When thorium manganese nitride (Th2MnN3) (C2/m) is calculated with DFT (PBEsol), the density of states within about 0.4 eV of the Fermi energy is 0.411 states/eV per atom and the largest atomic spin magnetic moment is 1.401 μ_B.

When indium gallium antimonide (InGaSb2) (P3m1) is calculated with DFT (PBEsol), the bulk modulus K is 46 GPa.

We ran DFT (PBEsol) on cadmium nickel oxide (CdNi3O4) (Pm-3m) (uniaxial strain ε = +0.5% along [111]) and found that its uniaxial stress (tension positive) is 0.453 GPa.

We ran AM05 on rock-salt InN (Fm-3m) and found that its shear modulus (VRH average) is 101.9 GPa, its Hill-averaged Young's modulus is 256.7 GPa, its C11 is 282.0 GPa, its C12 is 125.6 GPa, its C44 is 121.7 GPa and its polycrystalline Poisson's ratio ν (Hill average) is 0.259.

When hafnium titanium oxide (HfTi3O8) (Cmmm) (under biaxial strain of +1.5% in the (010) plane) is calculated with GFN1-xTB (tight binding), the average volume per atom is 9.9 Å³/atom.

When PbZrO3 (Amm2) is calculated with DFT (LDA), the hole eff. mass (directional harmonic avg.) is 0.607 m0.

We ran PBE+U on lithium hafnium molybdenum oxide (Li2HfMoO6) (R-3) and found that its hole eff. mass (directional harmonic avg.) is 1.712 m0.

When a sheet of PbTiO3 is calculated with PBEsol+U (remark: doubtful), the conduction band minimum below the vacuum level is 1.81 eV.

When a 2D sheet of Ge2Se3S is calculated with PW91, the density of states within about 0.2 eV of the Fermi energy is 0.220 states/eV per atom.

We ran DFT (PBE) on Sc4Ga3AlN8 (Pm) and found that its E_form is -1.12 eV/atom.

We ran DFT (PBEsol) on intermetallic CoCu3Al3 (Imm2) (under biaxial strain of +0.75% in the (100) plane) and found that its maximum distance from Co to its first-shell neighbors is 2.757 Å.

We ran hybrid DFT (HSE06) on Ge9Si (I-4m2) (remark: doubtful: the step to a band edge, which was taken from another method's bands, may not hold here) and found that its calculated E_g is 0.89 eV.

When rock-salt LuS (Fm-3m) is calculated with DFT (PBEsol), the density of states within about 0.2 eV of the Fermi energy is 0.411 states/eV per atom and the Fermi-surface average of v_F is 9.543 10⁵ m/s.

When PtAl3 (P4/mmm) (on the lattice of CuAl3) is calculated with DFT (PBE), the mean distance to the closest neighbouring atom is 2.702 Å and the mean Pt-site bond distance (CN = 12) is 2.713 Å.

When CdZn5S5Se (P3m1) (under biaxial strain of +1% in the (11-20) plane) is calculated with DFT (PBE), the relative change in the (11-20) interplanar spacing is -0.800 %.

When FePI (Pmn21) (uniaxial strain ε = -2% along [010]) is calculated with DFT (r2SCAN), the average volume per atom is 18.0 Å³/atom.